FeRhAsBi [P3m1] by PET-OMat-S (machine-learned potential) (remark: not the ground state; without LO-TO splitting) => highest-frequency Γ mode without LO–TO splitting 231 1/cm
Sn3SiC4 [P-43m], +1.5% biaxial strain in the (001) plane by DFT-PBEsol => D<sub>calc</sub> 6.162 g/cm³, average distance from each atom to its closest neighbor 2.029 angstrom, shortest center-to-vertex distance in the Si coordination polyhedron 1.939 angstrom, longest Si–X distance (X = first-shell neighbor) 1.939 angstrom, out-of-plane strain ε<sub>⊥</sub> for the (001) orientation -1.369 %
Fe [I4/mmm], +1.6% uniaxial strain along [100], other dimensions held by MEAM (force field) (remark: doubtful) => strain energy per atom 2.310 meV per atom, applied uniaxial stress (σ > 0 for tension) 3.822 GPa
ordered Sc<sub>0.5</sub>In<sub>0.5</sub>N [R-3m] by PET-OMAD-S (machine-learned potential) => single-crystal elastic constant C44 82.30 GPa, ν<sub>H</sub> 0.258, polycrystalline longitudinal sound velocity 6.919 km/s, transverse acoustic velocity v<sub>T</sub> in polycrystalline form 3.951 km/s, θ<sub>D</sub> from elastic constants 573.5 K